DFT results

Within rev-vdW-DF2//r²SCAN+rVV10, the reaction S(g) → S(surface) on germanium (100) surface, initially bare with p(2×2) buckled dimers, with 1.6 × 10¹⁴ S atoms/cm² adsorbed (in-plane supercell area: 1.28 nm2) (remark: r2SCAN+rVV10 missed its lab check on metals; a rebuilt layer, which a real surface needn't reach) is found to have a mean energy of reaction for building up this coverage from zero of -4.20 eV.
The reaction 1/2 I2(g) → I(surface) on initially clean Ru(10-10) after adsorption of 4.4 I atoms per nm² (in-plane supercell area: 0.92 nm2) was studied in r²SCAN+rVV10 (remark: this method missed its lab check; r2SCAN+rVV10's magnetism here may be an artefact), where its mean energy of reaction for building up this coverage from zero equals -2.67 eV and its interval-averaged reaction energy (coverage from 2.2/nm² to the current coverage) equals -2.70 eV.
The reaction HCl(g) → HCl(surface, split or whole) on Si(110), with one H on each top Si atom, after adsorbing 4.8 HCl per nm² (1.25 nm² cell) was studied in HSE06//r²SCAN+rVV10 (remark: r2SCAN+rVV10 missed its lab check on metals; a rebuilt layer, which a real surface needn't reach), where its interval-averaged reaction energy (coverage from 3.2/nm² to the current coverage) equals -0.43 eV.
The reaction H2S(g) → S(surface) + H2(g) on initially bare 4H-SiC(11-20), after adsorbing 14.9 S per nm² (1.07 nm² cell) was studied in HSE06//r²SCAN+rVV10 (remark: r2SCAN+rVV10 missed its lab check on metals; a rebuilt layer, which a real surface needn't reach), where its mean energy of reaction for building up this coverage from zero equals -0.32 eV.
Within r²SCAN+rVV10, the reaction HF(g) → F(surface) + 1/2 H2(g) on initially clean ZrN(100) after adsorption of 7.2 F atoms per nm² (in-plane supercell area: 0.84 nm2) (remark: not checked against measurements) is found to have a mean energy of reaction for building up this coverage from zero of -2.18 eV.